Calculated properties

Formula, Case, Method, Remark, Result
HCHO* → CH₂* + O* on Ir(111) at an hfac precoverage of 1.9 nm⁻², "1.61 nm² cell, hfac: hexafluoroacetylacetonate", harmonic transition-state theory on RPBE//rev-vdW-DF2, -, "log10 kf(200 °C) in s⁻¹ -1.0; log10 kf(300 °C) in s⁻¹ 1.5; log10 kf(400 °C) in s⁻¹ 3.3; log10(k_rev/s⁻¹) at 300 °C, per site at unit coverages 0.2"
H₂ dissociation (H₂* → 2 H*) on Rh(111) with 7.9 preadsorbed NH per nm², 1.01 nm² cell, harmonic transition-state theory on r2SCAN+rVV10//rev-vdW-DF2, "the same calculation in rev-vdW-DF2 missed its lab check on clean surfaces' barriers; the layer rearranges into a higher form than its reference, and a lower one may exist; the slab's lower magnetic state isn't used", "log10 kf(200 °C) in s⁻¹ 10.0; log10 kf(300 °C) in s⁻¹ 10.2; log10 kf(400 °C) in s⁻¹ 10.3; log10(k_rev/s⁻¹) at 300 °C, per site at unit coverages 9.4; log10(reaction probability per collision from the gas) at 300 °C, site blocking by the layer ignored -2.2"
"surface reaction cyclo[C(CH₃)(SiH₂)CHCHCHCH]* → (MeCp)* + SiH₂* over Si-terminated HfSi(210), axis setting b < c < a", -, harmonic transition-state theory on rev-vdW-DF2, this method missed its lab check on barriers, "log10 kf(200 °C) in s⁻¹ 10.0; log10 kf(300 °C) in s⁻¹ 10.8; log10 kf(400 °C) in s⁻¹ 11.3; log10(k_rev/s⁻¹) at 300 °C, per site at unit coverages 2.9"
CH₃OH* → CH₃O* + H* on Ru(0001) at an hfac precoverage of 1.3 nm⁻², "1.59 nm² cell, hfac: hexafluoroacetylacetonate", harmonic transition-state theory on RPBE//rev-vdW-DF2, "the barrier may be too high, as the path starts above the reactants' lowest state", "log10 kf(200 °C) in s⁻¹ 4.7; log10 kf(300 °C) in s⁻¹ 6.3; log10 kf(400 °C) in s⁻¹ 7.5; log10(k_rev/s⁻¹) at 300 °C, per site at unit coverages 1.6"
reaction C2H2* → 2 CH* on Si/Ti-terminated C54-TiSi2(131) (axes a < b < c), -, harmonic transition-state theory on RPBE//rev-vdW-DF2, -, "log10 kf(200 °C) in s⁻¹ 0.9; log10 kf(300 °C) in s⁻¹ 3.1; log10 kf(400 °C) in s⁻¹ 4.6; log10(k_rev/s⁻¹) at 300 °C, per site at unit coverages 3.4; log10 of the reactive sticking coefficient at 300 °C 0.0"
reaction Al(CH3CH(CH2)CH3)3* → Al(CH3CH(CH2)CH3)2* + CH3CH(CH2)CH3* on Al/Ni-terminated NiAl(110) precovered with 1.2 acac per nm², "1.64 nm² cell, acac: acetylacetonate", harmonic transition-state theory on RPBE//rev-vdW-DF2, "the saddle has no imaginary mode on a rigid slab; may be too fast, as any rise to the separated fragments isn't counted; the reactant is unbound in this method, so this means little", log10 kf(200 °C) in s⁻¹ 13.0; log10 kf(300 °C) in s⁻¹ 13.1; log10 kf(400 °C) in s⁻¹ 13.1
elementary step RuO(OH)* + H* → RuO* + H₂O* on Al/Ru-terminated RuAl(110), -, harmonic transition-state theory on RPBE//rev-vdW-DF2, "the saddle is only one stage's, and another may be higher; DFT didn't follow the whole path", "log10 of the forward rate constant in s⁻¹ at 200 °C, per site at unit coverages -3.3; log10 of the forward rate constant in s⁻¹ at 300 °C, per site at unit coverages -0.3; log10 of the forward rate constant in s⁻¹ at 400 °C, per site at unit coverages 1.9; log10(k_rev/s⁻¹) at 300 °C, per site at unit coverages 3.7"
the reaction Mo(acac)3* → Mo(acac)2* + acac* on Mo(110) precovered with 24.0 B per nm², "1.75 nm² cell, acac: acetylacetonate", harmonic transition-state theory on RPBE//rev-vdW-DF2, "the search may have missed a lower arrangement of the layer; DFT didn't follow the whole path; may be too fast, as any rise to the separated fragments isn't counted; the reactant is unbound in this method, so this means little", log10 kf(200 °C) in s⁻¹ 10.6; log10 kf(300 °C) in s⁻¹ 11.4; log10 kf(400 °C) in s⁻¹ 12.1
the reaction Cu(hfac)* + H* → Cu* + Hhfac* on Al/Cu-terminated θ-CuAl2(101), "Hhfac: hexafluoroacetylacetone (enol), hfac: hexafluoroacetylacetonate", harmonic transition-state theory on r2SCAN+rVV10//rev-vdW-DF2, "the same calculation in rev-vdW-DF2 missed its lab check on barriers; the saddle is only one stage's, and another may be higher; a lower path, on which other bonds change too, may exist; the barrier may be far too high, as the path may not begin at the reactant's lowest pose; DFT didn't follow the whole path", "log10 of the forward rate constant in s⁻¹ at 200 °C, per site at unit coverages -12.5; log10 of the forward rate constant in s⁻¹ at 300 °C, per site at unit coverages -8.0; log10 of the forward rate constant in s⁻¹ at 400 °C, per site at unit coverages -4.9; log10(k_rev/s⁻¹) at 300 °C, per site at unit coverages -2.3"
bond-breaking step that turns adsorbed SiCl₃CH₃ into adsorbed SiCl₂CH₃ plus chlorine adatom on Co/Si-terminated CoSi₂(110), -, harmonic transition-state theory on RPBE//rev-vdW-DF2, "the reactant is unbound in this method, so this means little", log10 kf(200 °C) in s⁻¹ 1.3; log10 kf(300 °C) in s⁻¹ 3.1; log10 kf(400 °C) in s⁻¹ 4.4
CHCHCCHC* → CHCHCCH* + C* on a mixed Mo/Si-terminated (110) surface of tetragonal-phase MoSi₂, -, harmonic transition-state theory on RPBE//rev-vdW-DF2, -, "log10 kf(200 °C) in s⁻¹ -1.0; log10 kf(300 °C) in s⁻¹ 1.5; log10 kf(400 °C) in s⁻¹ 3.2; log10(k_rev/s⁻¹) at 300 °C, per site at unit coverages 1.4"
reaction Zr(CH3CH(CH2)CH3)Cl3* + H* → ZrCl3* + CH3CH(CH3)CH3* on Al-terminated D023-ZrAl3(110), -, harmonic transition-state theory on RPBE//rev-vdW-DF2, -, "log10 of the forward rate constant in s⁻¹ at 200 °C, per site at unit coverages 7.5; log10 of the forward rate constant in s⁻¹ at 300 °C, per site at unit coverages 8.6; log10 of the forward rate constant in s⁻¹ at 400 °C, per site at unit coverages 9.4; log10(k_rev/s⁻¹) at 300 °C, per site at unit coverages 4.5"
elementary step cyclo[C(CH₃)(SiCl₂)CHCHCHCH]* → MeCp* + SiCl₂* on ScSi(010) with mixed Sc/Si termination (cell axes ordered c < a < b), -, harmonic transition-state theory on rev-vdW-DF2, "this method missed its lab check on barriers; the path may rise further; the barrier may be far too high, as the path may not begin at the reactant's lowest pose; only an estimate, as no saddle converged; further bonds break past the saddle", "log10 kf(200 °C) in s⁻¹ 9.8; log10 kf(300 °C) in s⁻¹ 10.4; log10 kf(400 °C) in s⁻¹ 10.7; log10(k_rev/s⁻¹) at 300 °C, per site at unit coverages -4.0"
reaction Ir(CH3C(O)CHC(CH2)O)(acac)* → Ir(acac)* + CH3C(O)CHC(CH2)O* on Al/Ir-terminated IrAl(110), acac: acetylacetonate, harmonic transition-state theory on RPBE//rev-vdW-DF2, -, "log10 kf(200 °C) in s⁻¹ 9.2; log10 kf(300 °C) in s⁻¹ 10.0; log10 kf(400 °C) in s⁻¹ 10.6; log10(k_rev/s⁻¹) at 300 °C, per site at unit coverages 12.1"
acac(ads) + H₂O(ads) → Hacac(ads) + OH(ads) on Cu(111), "Hacac: acetylacetone (enol), acac: acetylacetonate", harmonic transition-state theory on rev-vdW-DF2, this method missed its lab check on barriers; a lower minimum lies just before the saddle, "log10 of the forward rate constant in s⁻¹ at 200 °C, per site at unit coverages 11.4; log10 of the forward rate constant in s⁻¹ at 300 °C, per site at unit coverages 11.3; log10 of the forward rate constant in s⁻¹ at 400 °C, per site at unit coverages 11.2"
reaction Si3H8* → SiH3SiH2* + SiH3* on Ni/Si-terminated NiSi(111) precovered with 1.9 dmap per nm², "1.54 nm² cell, dmap: 1-dimethylamino-2-propoxide", harmonic transition-state theory on rev-vdW-DF2, "this method missed its lab check on clean surfaces' barriers; an adsorbed state may be short-lived; it may split as it lands; the layer has a lower arrangement that the search missed; getting through the layer probably has a higher barrier; only an estimate, as no saddle converged", log10 kf(200 °C) in s⁻¹ 4.6; log10 kf(300 °C) in s⁻¹ 5.6; log10 kf(400 °C) in s⁻¹ 6.3
the reaction Ti(NH3)Cp2* → Ti(NH2)Cp2* + H* on N/Ti-terminated TiN(100), -, harmonic transition-state theory on RPBE//rev-vdW-DF2, "the barrier may be far too high, as the path may not begin at the reactant's lowest pose", "log10 kf(200 °C) in s⁻¹ 6.1; log10 kf(300 °C) in s⁻¹ 7.2; log10 kf(400 °C) in s⁻¹ 8.0; log10(k_rev/s⁻¹) at 300 °C, per site at unit coverages 0.8"
reaction SiH3Cl* → SiH3* + Cl* on Si-terminated MnP-type RhSi(011) (axes b < a < c) precovered with 8.8 Cl per nm², 1.58 nm² cell, harmonic transition-state theory on r2SCAN+rVV10//rev-vdW-DF2, the same calculation in rev-vdW-DF2 missed its lab check on clean surfaces' barriers, "log10 kf(200 °C) in s⁻¹ -5.7; log10 kf(300 °C) in s⁻¹ -2.6; log10 kf(400 °C) in s⁻¹ -0.5; log10(k_rev/s⁻¹) at 300 °C, per site at unit coverages -4.3; log10(reaction probability per collision from the gas) at 300 °C, site blocking by the layer ignored -15.7"
reaction Hf(MeCp)* → Hf* + (MeCp)* on Hf/N-terminated HfN(100), -, harmonic transition-state theory on r2SCAN+rVV10//rev-vdW-DF2, the same calculation in rev-vdW-DF2 missed its lab check on barriers; DFT didn't follow the whole path, "log10 kf(200 °C) in s⁻¹ -0.9; log10 kf(300 °C) in s⁻¹ 1.4; log10 kf(400 °C) in s⁻¹ 3.0; log10(k_rev/s⁻¹) at 300 °C, per site at unit coverages 11.0"
"Al(C₂H₅)₂* + CuCl* → Al(C₂H₅)₂Cl* + Cu* step on the (001) facet of the η2 phase of CuAl with Al/Cu termination, Miller indices referred to axes b < c < a", -, harmonic transition-state theory on optB88-vdW//rev-vdW-DF2, "the same calculation in rev-vdW-DF2 missed its lab check on barriers; the path's real top is probably higher; only an estimate, as no saddle converged", "log10 of the forward rate constant in s⁻¹ at 200 °C, per site at unit coverages 7.3; log10 of the forward rate constant in s⁻¹ at 300 °C, per site at unit coverages 8.3; log10 of the forward rate constant in s⁻¹ at 400 °C, per site at unit coverages 8.9; log10(k_rev/s⁻¹) at 300 °C, per site at unit coverages 8.3"
reaction Ni(acac)2* → Ni(CH3C(O)CHC(CH2)O)(acac)* + H* on Al-terminated Ni2Al3(10-11), acac: acetylacetonate, harmonic transition-state theory on RPBE//rev-vdW-DF2, -, "log10 kf(200 °C) in s⁻¹ 3.5; log10 kf(300 °C) in s⁻¹ 5.0; log10 kf(400 °C) in s⁻¹ 6.1; log10(k_rev/s⁻¹) at 300 °C, per site at unit coverages 2.1; log10 of the reactive sticking coefficient at 300 °C 0.0"
elementary step CH₃C(C)O* + * → CH₃CO* + C* on Pt(111), -, harmonic transition-state theory on RPBE//rev-vdW-DF2, -, "log10 kf(200 °C) in s⁻¹ -0.1; log10 kf(300 °C) in s⁻¹ 2.2; log10 kf(400 °C) in s⁻¹ 3.7; log10(k_rev/s⁻¹) at 300 °C, per site at unit coverages 5.5"
reaction Co(tmeda)(CH3)Cl* → Co(tmeda)Cl* + CH3* on Co(0001), tmeda: tetramethylethylenediamine, harmonic transition-state theory on r2SCAN+rVV10//rev-vdW-DF2, "the same calculation in rev-vdW-DF2 missed its lab check on barriers; only an estimate, as no saddle converged", log10 kf(200 °C) in s⁻¹ 7.0; log10 kf(300 °C) in s⁻¹ 7.9; log10 kf(400 °C) in s⁻¹ 8.6
the reaction HCl* → Cl* + H* on Si-terminated IrSi(011) (axes b < a < c) precovered with 5.1 OH per nm², 1.57 nm² cell, harmonic transition-state theory on optB88-vdW//rev-vdW-DF2, the same calculation in rev-vdW-DF2 missed its lab check on clean surfaces' barriers, "log10 kf(200 °C) in s⁻¹ 11.6; log10 kf(300 °C) in s⁻¹ 11.7; log10 kf(400 °C) in s⁻¹ 11.8; log10(k_rev/s⁻¹) at 300 °C, per site at unit coverages 6.8"
RuCl₄* → RuCl₃* + Cl* step on CsCl-type RuSi(110) with Ru/Si termination and a CH₃ precoverage of 7.2 nm⁻², 0.97 nm² cell, harmonic transition-state theory on RPBE//rev-vdW-DF2, "the surface itself rearranges; the layer rearranges into a higher form than its reference, and a lower one may exist; the saddle has no imaginary mode on a rigid slab; may be too fast, as any rise to the separated fragments isn't counted; the reactant is unbound in this method, so this means little", log10 kf(200 °C) in s⁻¹ 3.2; log10 kf(300 °C) in s⁻¹ 4.8; log10 kf(400 °C) in s⁻¹ 6.0